crystal; space group; theory; result
CdInAsS; P3m1; r2SCAN+rVV10; formation energy -0.6 eV/atom
Al1 Co4 Mn3; P4/mmm; r²SCAN; "largest atomic moment 2.98 μB; magnetisation 1.54 T; size of the spin polarisation at Fermi level 93 %; lead of parallel spins over the best other order 53 meV per magnetic atom"
TaRhP; Pnma; GGA-PBEsol; "density 12.56 g/cm³; energy above competing phases -11 meV/atom; states at Fermi level 0.63 per eV per atom"
ordered Mg0.75Hg0.25O; Cm; HSE; formation energy -2.0 eV/atom